HSE06 ΔSCF on r²SCAN+rVV10 geometries gives a Si atom (in Cl2HSi; bonded to H and 2 Cl, and to F of the surface) of reacted SiHCl3 (split into Cl2FHSi (with F from the slab, with no bond to the surface) and Cl (on Si)) on Si(100)-(2×1), with one F on each dimer atom (coverage 0.85 per nm²) (remark: its lab check passed, but had no case like this; other products may be lower) a Si 2p3/2 binding energy (referenced to the vacuum level of the adsorbate-free surface, calibrated to one measured line) of 109.09 eV and a ΔBE(Si 2p3/2) vs. the substrate peak of 3.37 eV.

r²SCAN ΔSCF on r²SCAN+rVV10 geometries predicts that a surface Si atom (bonded to F and 3 O, and to N of the adsorbate; 1.4 Å below the adsorbate-free surface's top heavy atom) beside intact adsorbed pyridine on a-SiO2 with F coverage of 4.1 nm⁻² (surface coverage 0.69 nm⁻²) (remark: its lab check passed, but had no case like this; one small patch, and a learned potential made the glass; the surface is metastable, as it has a lower form) has a Si 2p3/2 binding energy (referenced to the vacuum level of the adsorbate-free surface, calibrated to one measured line) of 109.47 eV, a ΔBE(Si 2p3/2) vs. the substrate peak of -0.04 eV, a Si 2p3/2 BE shift from the substrate line (initial-state part only) of 0.08 eV and a core-hole screening contribution to the Si 2p3/2 BE shift relative to the substrate signal of -0.12 eV.